First-principles data

## Cu4SrAs2 (R-3m, No. 166)
r2SCAN+SOC results
DOS within ~0.2 eV of EF: 0.202 states/eV per atom

## MgBi2O6 (P42/mnm), -0.5% biaxial strain in the (001) plane
r2SCAN+SOC results
V/N: 12.6 Å³ per atom